Computed values

Formula & Space group & System & Method & Remark & Result \\
\hline
FSG dielectric (SiOF) with [F] = 7 at.% (Si36F8O68) & - & reaction Si-O + H2O → Si-OH + H-O of one molecule with one Si-O bond, at one 1.63 Å bond picked for a low transition state and for a low product, with the attacked Si bonded to 4 O, and the leaving O to 2 Si at an angle of 123° to the bond, with the molecule beside it, before it reacts & r²SCAN+rVV10 & the glass is a bond-switching model & Bader atomic charge Q of the attacked silicon centre 3.26 e; QTAIM charge of the leaving O atom -1.63 e; net Bader charge on the reacting molecule's O -1.30 e; partial charge (Bader) on the transferred H 0.65 e \\
amorphous In-Ga-Zn-O (In:Ga:Zn = 1:2:1) & - & O atom (bonded to 2 Ga and 1 Zn; 2.84 Å from the defect) at interstitial H (charge +1; as a hydroxyl; nearest metals Zn at 2.4 Å, Zn at 2.5 Å, Zn at 2.7 Å, Ga at 3.1 Å and Ga at 3.1 Å) & r²SCAN & not checked against measurements; a learned potential made the glass; without the cell's charged background, about 0.2 eV higher per unit of positive charge; with the core hole its sign may differ & O 1s binding energy shift in the initial-state approximation, relative to the O mean in the pristine film 0.10 eV; initial-state chemical shift of the O 1s XPS binding energy from the same atom's defect-free value 0.08 eV \\
vacancy-compensated Al-doped HfO2 (monoclinic, P21/c) with 6.25% Al on cation sites and 1.56% vacancies on O sites & - & polar-phase (111) in-plane lattice, ε_∥ = -2%, this phase in its lowest-energy epitaxial orientation, single quasirandom Hf30Al2O63 supercell & r²SCAN+rVV10 & the monoclinic phase is strongly distorted & average Bader charge of Al 2.59 e; average Bader charge of Hf 2.72 e; average Bader charge of O -1.38 e \\
non-crystalline InGaZnO4 with 6.9 surface OH groups per square nanometer & - & reaction O-H* + Ru(tmm)(CO)3 → O-Ru(CO)3(tmm·H)* (Ru(tmm)(CO)3 = tricarbonyl(trimethylenemethane)ruthenium) at a full inhibitor layer of butanethiol (bound by BuSH + OH* → C4H9S* + H2O; 5.2 per nm²), less one molecule per cell,, 1.16 nm² slab cell, gas phase at 10 Pa & transition-state theory on HSE06-D3(BJ)//r²SCAN+rVV10 & not checked against measurements; a higher saddle may lie on the way; from a constrained structure, not a true saddle; one patch of a glass that a learned potential made; the slab has a lower form; with estimated vibrations & lg(k/s⁻¹) for the reaction starting from the adsorbed state, 250 °C -18.3 \\
amorphous In-Zn-O with In:Zn = 1:3 & - & Zn atom (bonded to 5 O; 3.33 Å from the defect) at interstitial H (charge -1; as a hydroxyl; nearest metals Zn at 2.3 Å, Zn at 2.4 Å, Zn at 2.5 Å, Zn at 2.7 Å and Zn at 2.9 Å) & r²SCAN & such values missed their lab check; a learned potential made the glass; it may ionize in a larger cell; metals trap two of the electrons, and in HSE06 such forms are almost never as stable as charge +1; includes a lasting rearrangement of the glass & nuclear quadrupole coupling constant C_Q of ⁶⁷Zn 26.7 MHz; electric-field-gradient (EFG) asymmetry η 0.24 \\
4H-carborundum & - & Ta in an interstitial position (Ta_i), net spin moment: 0 μB for charge +3, 1 μB for charge +2 & r²SCAN & this method missed its lab check & (3+/2+) charge transition level above the VBM 0.67 eV; (3+/2+) charge transition level below the CBM 1.94 eV \\
polar orthorhombic (Pca21) Hf0.5Zr0.5O2 with C on 12.5% of the cation sites & - & stress-free, one quasi-random Hf14Zr14C4O64 cell, single domain, axis 1 the long one and 3 along the polarization as counted from fluorite & r²SCAN & not checked against measurements; functionals disagree widely & piezoelectric modulus e33 -0.38 C/m² \\
non-crystalline TiO2 with 4.1 surface OH groups per square nanometer & - & reaction MoCl5 → MoCl4* + Cl* at a full inhibitor layer of bis(dimethylamino)dimethylsilane (bound by SiMe2(NMe2)2 + H* → SiC4H12N* + C2H7N; 2.0 per nm²), less one molecule per cell,, 1.46 nm² slab cell, gas phase at 10 Pa & transition-state theory on r²SCAN+rVV10 & not checked against measurements; from a constrained structure, not a true saddle; one patch of a glass that a learned potential made; with estimated vibrations & log10 of the forward prefactor in s⁻¹ at 400 °C, with the adsorbed state as the initial state 12.4; lg(k/s⁻¹) for the reaction starting from the adsorbed state, 400 °C 8.2 \\
SiGe:Sb (F-43m, N_Sb = 8.7×10²⁰ cm⁻³, 3.7% of Si sites) & - & chemically ordered alloy, periodic neutral impurities, r2SCAN lattice of the undoped host, spin-orbit coupling neglected & r²SCAN & not checked against measurements & rms electron–impurity matrix element times supercell volume at momentum transfer 1.07 Å⁻¹, 0.12 eV from the band edge 28 eV Å³ \\
orthorhombic Lu2Ni2Al & #71 & r2SCAN-optimized geometry with lattice parameters a < b < c & GGA-PBEsol & - & ρ₀λ product along a (constant mean free path approximation) 9.05 ×10⁻¹⁶ Ω m²; ρ₀λ product along b (constant mean free path approximation) 24.7 ×10⁻¹⁶ Ω m²; ρ₀λ product along c (constant mean free path approximation) 13.3 ×10⁻¹⁶ Ω m²; constant-mean-free-path ρλ (harmonic mean over the three principal axes) 13.3 ×10⁻¹⁶ Ω m² \\
reaction Rh(C2H4)2(Cp)* → Rh(cyclo[CCHCHCHCH])(C2H4)2* + H* on Rh(111) precovered with 10.2 O per nm² & - & 1.57 nm² surface supercell & r²SCAN+rVV10//rev-vdW-DF2 & the same calculation in rev-vdW-DF2 missed its lab check on clean surfaces' barriers; any barrier to entering the layer is left out; the slab's lower magnetic state isn't used & apparent activation energy relative to the gas-phase reactant -0.97 eV \\
corundum (aluminum(III) oxide) & - & Pd replacing Al (PdAl), in the q = +1 charge state & HSE & - & d(Pd–O) for the 3 closest O atoms 1.96 Å; stretching force constant between palladium and each of its 3 nearest oxygen atoms 14.2 eV/Å²; palladium–oxygen separation for the 4th to 6th closest neighbouring oxygen atoms 1.97 Å; k_stretch(Pd–O) for the 4th–6th nearest O 13.1 eV/Å² \\
cubic Ir (iridium) & #225 & carbon interstitial at a coherent twin boundary (CTB) lying on (111) & r²SCAN & not checked against measurements & defect–fault interaction energy at the energetically preferred fault site, negative if attractive 0.110 eV; minimum segregation energy among sites near the fault, negative if attractive 0.045 eV \\
pristine C54 TiSi2(001) & - & surface Ti atom (bonded to H and 8 Si, and to C and Co of the adsorbate; level with the adsorbate-free surface's top heavy atom) beside intact adsorbed CoCp2, coverage = 0.64/nm2 & RPBE ΔSCF on r²SCAN+rVV10 geometries & its lab check passed, but had no case like this; the thin slab distorts; the surface is metastable, as it has a lower form; partly dissociated, with a bond stretched by over 18% & Ti 2p3/2 BE shift from the substrate signal 0.52 eV \\
amorphous In-Ga-O with In:Ga = 1:2 & - & Ga atom (neighbours O at 1.83, 1.89 and 1.95 Å; nearest metal Ga at 2.91 Å; 1.92 Å from the defect) with the most spin in its sphere at an O vacancy holding one H (charge 0; as H on metal; the missing O was bonded to 2 Ga; nearest metals Ga at 1.6 Å, Ga at 1.9 Å, Ga at 2.6 Å, In at 3.2 Å and Ga at 3.5 Å) & LAK on r²SCAN geometries & not checked against measurements; a learned potential made the glass; it may ionize in a larger cell; the isotropic part lacks core polarization; this form is never the stable one in HSE06 & ⁶⁹Ga isotropic hyperfine coupling constant 3934 MHz; gallium-69 principal hyperfine value of least magnitude 3844 MHz; intermediate-magnitude ⁶⁹Ga A-tensor principal component 3845 MHz; ⁶⁹Ga hyperfine coupling A_zz (largest-magnitude principal value) 4112 MHz \\
a shorted capacitor of tetragonal (P4mm) PbTiO3 (001) between Pt(001) electrodes & - & 17 cation planes thick, ending in TiO2, fcc Pt strained to fit the film, abrupt single-domain model, with Hf in place of all the outermost cations at its top interface, polarized toward the top interface, planes counted from the interface that the polarization points away from & r²SCAN+rVV10 & not checked against measurements & polar cation–anion off-centring along the film normal in cation layer 7 0.38 Å; polar cation–anion off-centring along the film normal in cation layer 8 0.54 Å; polar cation–anion off-centring along the film normal in cation layer 9 0.38 Å; polar cation–anion off-centring along the film normal in cation layer 10 0.54 Å; polar cation–anion off-centring along the film normal in cation layer 11 0.38 Å; polar cation–anion off-centring along the film normal in cation layer 12 0.54 Å \\